First-principles data

| compound | symmetry | system | method | remark | result |
|---|---|---|---|---|---|
| GeSc2SeTe3 | Imm2 | - | GGA-PBEsol | - | density 5.578 g/cm³; mean distance to the nearest neighbour 2.759 Å; lattice constant a 5.708 Å; lattice constant b 5.796 Å; lattice constant c 11.23 Å; mean distance from the Sc site to its 6 nearest neighbours 2.858 Å |
| orthorhombic KMgHBr2 | Pmmm, #47 | - | GGA-PBE | doubtful | mean electron effective mass 0.83 electron masses |
| orthorhombic GeSi2O6 | C222, #21 | +2% biaxial strain in the (100) plane | PET-OMat-S (machine-learned potential) | - | energy relative to the unstrained cell 6.251 meV/atom; mean in-plane stress, positive in tension 3.380 GPa |
| GaAlO3 | Pm-3m | - | r²SCAN | - | formation energy -1.69 eV per atom |